DFT results

Q: What does DFT (r2SCAN) give for S replacing O in ordered Hf<sub>0.5</sub>Zr<sub>0.5</sub>O<sub>2</sub> (space group Pc) (at an O site coordinated by 2 Hf and 2 Zr (mean distance 2.19 Å), magnetic moment 1 μB in charge state +5 and 0 μB in charge state +4, metastable configuration in charge state +4) (remark: it has rearranged away from the named sites; one charge is never the lowest (negative U); an unsure charge correction; a lower structure may be missing)?
A: The mass-weighted displacement ΔQ between the charge states (+5/+4) is 6.91 amu^½ Å and the largest displacement of an atom between the charge states (+5/+4) is 0.90 Å.

Q: What does hybrid DFT (HSE06) give for Hg replacing Ti in tetragonal O<sub>3</sub>SrTi (spin magnetic moments of 0 and 1 μB in charge states +2 and +1, respectively) (remark: one charge is never the lowest (negative U); depends on the cell's size; may include a distortion of the host itself)?
A: The mass-weighted displacement ΔQ between the charge states (+2/+1) is 1.88 amu^½ Å and the largest displacement of an atom between the charge states (+2/+1) is 0.14 Å.

Task: estimate the HISS result for interstitial F complexed with interstitial O in Si-I (spin magnetic moments of 1 and 0 μB in charge states 0 and -1, respectively, metastable in charge state -1) (remark: one charge is never the lowest (negative U); one charge would lose its carrier to a band).
Answer: mass-weighted displacement ΔQ between the charge states (0/-1) 1.58 amu^½ Å and largest displacement of an atom between the charge states (0/-1) 0.27 Å

Q: What does DFT (r2SCAN) give for Be on Ga's site next to Mg on Ga's site in wurtzite GaN (space group P63mc) (net spin 1 μB at charge -1 and 0 μB at charge -2) (remark: the pair isn't bound at some charges)?
A: The mass-weighted displacement ΔQ between the charge states (-1/-2) is 0.74 amu^½ Å and the largest displacement of an atom between the charge states (-1/-2) is 0.07 Å.

Task: estimate the DFT (r2SCAN) result for P on Al's site in wurtzite AlN (space group P63mc) (net spin 1 μB at charge -3 and 0 μB at charge -4) (remark: one charge is never the lowest (negative U); an unsure charge correction; one charge would lose its carrier to a band).
Answer: mass-weighted displacement ΔQ between the charge states (-3/-4) 1.45 amu^½ Å and largest displacement of an atom between the charge states (-3/-4) 0.20 Å

Task: estimate the DD-r2SCAN result for As replacing O in corundum (Al<sub>2</sub>O<sub>3</sub>) (spin magnetic moments of 1 and 0 μB in charge states 0 and -1, respectively).
Answer: mass-weighted displacement ΔQ between the charge states (0/-1) 1.32 amu^½ Å and largest displacement of an atom between the charge states (0/-1) 0.12 Å

Task: estimate the HISS result for Ru on Ti's site in rutile TiO2 (space group P42/mnm) (net spin 3 μB at charge +1 and 2 μB at charge 0, in a metastable form at charge +1) (remark: depends on the cell's size).
Answer: mass-weighted displacement ΔQ between the charge states (+1/0) 1.22 amu^½ Å and largest displacement of an atom between the charge states (+1/0) 0.08 Å

Q: What does HISS give for antisite Si on the C sublattice complexed with interstitial O in 4H-CSi (C_h site, net magnetic moment 0 μB at q = +2 and 1 μB at q = +1, not the lowest-energy form but a metastable one at q = +1) (remark: one charge is never the lowest (negative U))?
A: The mass-weighted displacement ΔQ between the charge states (+2/+1) is 4.07 amu^½ Å and the largest displacement of an atom between the charge states (+2/+1) is 0.52 Å.

Q: What does hybrid DFT (HSE06) give for Ni replacing La in hexagonal La<sub>2</sub>O<sub>3</sub> (spin magnetic moments of 3 and 2 μB in charge states 0 and -1, respectively)?
A: The mass-weighted displacement ΔQ between the charge states (0/-1) is 2.42 amu^½ Å and the largest displacement of an atom between the charge states (0/-1) is 0.20 Å.

Task: estimate the HISS result for Cd replacing Zr in monoclinic O<sub>2</sub>Zr (space group P2<sub>1</sub>/c) (spin magnetic moments of 1 and 0 μB in charge states +1 and 0, respectively) (remark: the same atoms are lower as another defect).
Answer: mass-weighted displacement ΔQ between the charge states (+1/0) 2.79 amu^½ Å and largest displacement of an atom between the charge states (+1/0) 0.18 Å

Task: estimate the DD-r2SCAN result for interstitial H complexed with a native O interstitial in bixbyite In<sub>2</sub>O<sub>3</sub> (spin magnetic moments of 0 and 1 μB in charge states +1 and 0, respectively, metastable in charge state +1) (remark: one charge is never the lowest (negative U)).
Answer: mass-weighted displacement ΔQ between the charge states (+1/0) 6.85 amu^½ Å and largest displacement of an atom between the charge states (+1/0) 1.18 Å

Q: What does HSE06+D3(BJ) give for interstitial O near the interface of amorphous Al2O3 on monolayer MoS2 (5.5 Å into the amorphous Al2O3 from interface 1, bonded to 2 Al + 1 O at charge +1, bonded to 3 Al at charge -2) (remark: one site in one model; a metastable level; its depth differs with its charge; this method missed its lab check; includes rebonding)?
A: The mass-weighted displacement ΔQ between the charge states (0/-1) is 16.7 amu^½ Å.